DFT results

* tetragonal scandium indium sulfide (Sc8InS4) [I4/m, No. 87]: r2SCAN meta-GGA average interband ε₂ between 800 and 2500 nm 35
* triclinic sodium silver copper chloride (NaAg2CuCl6) [P1, No. 1]: r2SCAN+U calculated minimum direct band gap 0.33 eV
* cubic Ca-La-Mg-Sn compound CaLaMgSn [F-43m, No. 216]: r2SCAN meta-GGA 5d orbital population per La atom (occupied states) 2.8, band center ε_5d − EF of occupied La states -1.84 eV, 4f orbital population per La atom (occupied states) 0.2, band center ε_4f − EF of occupied La states -0.99 eV, 5s orbital population per Sn atom (occupied states) 1.5, band center ε_5s − EF of occupied Sn states -7.49 eV
* triclinic barium copper zinc fluoride (BaCuZn2F8) [P-1, No. 2]: r2SCAN meta-GGA shortest Cu–F bond length 1.90 Å, shortest Zn–F bond length 1.91 Å, shortest Ba–F bond length 2.63 Å
* monoclinic titanium phosphide (TiP4) [C2/c, No. 15]: r2SCAN meta-GGA DOS at the Fermi level 0.36 per eV per atom
* hexagonal Ta-Mn-Ru compound Ta2Mn3Ru [P63/mmc, No. 194]: r2SCAN meta-GGA average volume per atom 14 A^3/atom
* monoclinic Ce-Ru-Sn compound CeRuSn [C2/m, No. 12]: r2SCAN meta-GGA shear modulus of elasticity 42.9 GPa, modulus of elasticity in tension 111 GPa, ν 0.29, D_calc 8.71 g/cm3, K 85.0 GPa, Ranganathan–Ostoja-Starzewski anisotropy index 0.39
* tetragonal zirconium silicon selenide [P4/nmm, No. 129]: r2SCAN meta-GGA shear modulus of elasticity 56.5 GPa, modulus of elasticity in tension 135 GPa, ν 0.19, D_calc 5.80 g/cm3, K 46.0 GPa, Ranganathan–Ostoja-Starzewski anisotropy index 6.7 [lab value: density 5.98 g/cm³ (tetragonal, X-ray density), bulk modulus 80 GPa (tetragonal P4/nmm, 298 K, Birch-Murnaghan fit, B0' = 16, high-pressure synchrotron XRD)]